HSE06+D3(BJ) run on ordered In0.875Ga0.125Se0.75S0.25 (space group Pm), sulfur-site phosphorus (site 2 of 2), 1 in every 4 substituted finished: ΔE_sub = 2.4 eV
r2SCAN run on Nb-Mn-Pd compound NbMnPd14 (space group P4/mmm) finished: DOS near EF (about ±0.4 eV) = 0.918 states/eV per atom, spin polarization near EF = -5.56 %, maximum local spin moment = 4.098 μB